Calculated properties

monoclinic As2Se3 (No. 12), argon interstitial / r²SCAN+rVV10 (remark: the guest may have taken a host atom's site; this charge state isn't settled) / nearest-neighbour distance dNN of Ar (neighbour: Se), charge +2: 2.92 Å